{"formula": "Rb₂TeI₄Cl₂", "sg": "No. 139", "xc": "DFT-r2SCAN", "computed direct band gap [eV]": 2.09}
{"formula": "Mg₃IrAl₅", "sg": "No. 189", "xc": "DFT-r2SCAN", "E_form [eV/atom]": -0.26}
{"formula": "Li₂Si₅O₁₁", "sg": "No. 14", "xc": "r2SCAN+rVV10", "cell volume per atom [Å3/atom]": 13.4}
{"formula": "Tl₄SrV₂O₈", "sg": "No. 5", "xc": "r2SCAN+rVV10", "net spin moment [μB/atom]": 0.00}